r2SCAN run on monoclinic hafnia [P21/c], Ni substitutional on Hf (NiHf), net spin moment: 1 μB for charge +1, 2 μB for charge 0 (remark: the same atoms are lower as another defect; the spin is unsure; a lower electronic state was found; such values missed their lab check) finished: free-to-bound emission linewidth at 0 K (electron capture in charge state +1) = 0.53 eV